With transition-state theory on optB88-vdW//r2SCAN+rVV10 (no better than guessing on published processes), we obtain for the initial uptake of MoOCl4 with no inhibitor on bare Mo(110) against amorphous HfO2 having 6.7 F·nm⁻² (precursor partial pressure 10 Pa) (remark: r2SCAN+rVV10 missed its lab check on sticking probabilities; first steps on ideal surfaces, not a film's selectivity; one patch of a glass that a learned potential made; the slab has a lower form; this approach missed its lab check on selectivity; uptake on Mo(110) may be too high; uptake on fluorinated HfO2 may be too low) a log10 of the adsorption rate ratio Mo(110)/fluorinated HfO2 at 250 °C of 0.8.